Computed values

r²SCAN predicts that the (0001) surface of WB2P4 (P63mc) has a surface energy of 1.67 J/m².

PBE gives the (001) surface of chalcostibite CuSbS2 (Pnma) a surface energy of 0.14 J/m².

r²SCAN gives a BaNNi(010) slab (#57) (same orientation, cut at a different position) a surface energy of 0.84 J/m².

r²SCAN gives a CCuSr(201) slab (#12) a surface energy of 0.63 J/m².

r²SCAN+rVV10 gives a PRbSe2Ta2(0001) slab (#194) a surface energy of 0.42 J/m².

r²SCAN+rVV10 gives a BiPdSr(101) slab (#62) a surface energy of 0.72 J/m².

r²SCAN+rVV10 gives a wurtzite LaN(10-10) slab a surface energy of 0.98 J/m².

r²SCAN+rVV10 gives a Cs2CuHS2(001) slab (#11) a surface energy of 0.19 J/m².

r²SCAN predicts that a CaNi4Zr(100) slab (#216) (spin polarisation off) has a surface energy of 1.43 J/m².

PBE predicts that a Be3Co(111) slab (#221) (spin polarisation off) has a surface energy of 1.88 J/m².

r²SCAN predicts that a GaIr(100) slab (#198) has a surface energy of 1.72 J/m².

r²SCAN+rVV10 predicts that a NTeTh(103) slab (#139) has a surface energy of 0.94 J/m².